{"formula": "trigonal NbW₂MoS₈", "sg": "P3m1", "case": "substitutional Bi impurity at the W site (Bi_W) (site 1 of 2), 1 in every 6 substituted", "xc": "PBE+D3(BJ)", "cell length a [Å]": 3.254, "lattice parameter c [Å]": 23.92, "mean distance between the dopant and its 6 nearest neighbours [Å]": 2.701, "atomic volume change ΔΩ/Ω_0 [%]": 3.684}
{"formula": "hexagonal ZrTiN₂", "sg": "P-6m2", "case": "substitutional Ta impurity at the Zr site (Ta_Zr), doped with 25% tantalum", "xc": "r2SCAN", "cell length a [Å]": 3.044, "lattice parameter c [Å]": 5.303, "mean distance between the dopant and its 6 nearest neighbours [Å]": 2.194, "atomic volume change ΔΩ/Ω_0 [%]": -1.662}
{"formula": "trigonal InAlPAs", "sg": "P3m1", "xc": "PBE", "cell length a [Å]": 4.115, "lattice parameter c [Å]": 13.56, "ρ_calc [g/cm3]": 4.136, "⟨d_NN⟩ [Å]": 2.479, "shortest interatomic distance [Å]": 2.387}
{"formula": "orthorhombic ZrNiGe₂", "sg": "Pmn2₁", "xc": "PBE", "cell length a [Å]": 3.944, "b-axis lattice constant [Å]": 6.080, "lattice parameter c [Å]": 5.505, "ρ_calc [g/cm3]": 7.427, "⟨d_NN⟩ [Å]": 2.505, "shortest interatomic distance [Å]": 2.430}
{"formula": "GeSi2O6", "sg": "C2", "case": "Al substituting for Si, 12.5% Al", "xc": "PBE", "cell length a [Å]": 8.860, "b-axis lattice constant [Å]": 5.062, "lattice parameter c [Å]": 5.595, "mean distance between the dopant and its 4 nearest neighbours [Å]": 1.749, "atomic volume change ΔΩ/Ω_0 [%]": 2.076}
{"formula": "tetragonal Fe₂As", "sg": "P4/nmm", "case": "substitutional Ni impurity at the Fe site (Ni_Fe) (12-fold site), 1 in every 16 substituted", "xc": "PBEsol", "cell length a [Å]": 3.548, "lattice parameter c [Å]": 5.812, "mean distance between the dopant and its 12 nearest neighbours [Å]": 2.502, "atomic volume change ΔΩ/Ω_0 [%]": -0.730}
{"formula": "trigonal SnZrS₄", "sg": "P3m1", "xc": "PBE+D3(BJ)", "cell length a [Å]": 3.652, "lattice parameter c [Å]": 23.23}
{"formula": "orthorhombic BiTaTe₄", "sg": "Pmn2₁", "xc": "PBEsol", "cell length a [Å]": 3.842, "b-axis lattice constant [Å]": 7.470, "lattice parameter c [Å]": 12.85, "ρ_calc [g/cm3]": 8.110, "⟨d_NN⟩ [Å]": 2.811, "shortest interatomic distance [Å]": 2.690}
{"formula": "Zr2TiN3", "sg": "P-3m1", "xc": "PBEsol", "cell length a [Å]": 3.146, "lattice parameter c [Å]": 7.677}
{"formula": "rhombohedral Al₂NP", "sg": "R3m", "case": "substitutional Si impurity at the Al site (Si_Al) (4-fold site), doped with 25% silicon", "xc": "PBE", "cell length a [Å]": 3.444, "lattice parameter c [Å]": 17.27, "average distance from the dopant atom to the nearest neighboring atom [Å]": 1.773, "atomic volume change ΔΩ/Ω_0 [%]": -3.270}
{"formula": "rhombohedral Al₂O₃", "sg": "R3m", "case": "substitutional Cl impurity at the O site (Cl_O) (site 2 of 3), 1 in every 21 substituted", "xc": "PBEsol", "cell length a [Å]": 3.043, "lattice parameter c [Å]": 17.98, "mean distance between the dopant and its 4 nearest neighbours [Å]": 2.325, "atomic volume change ΔΩ/Ω_0 [%]": 5.595}
{"formula": "orthorhombic BaAg₂SnS₄", "sg": "I222", "case": "substitutional Bi impurity at the Sn site (Bi_Sn), 1 in every 4 substituted", "xc": "r2SCAN", "cell length a [Å]": 6.864, "b-axis lattice constant [Å]": 7.251, "lattice parameter c [Å]": 8.193, "mean distance between the dopant and its 4 nearest neighbours [Å]": 2.665, "atomic volume change ΔΩ/Ω_0 [%]": 0.424}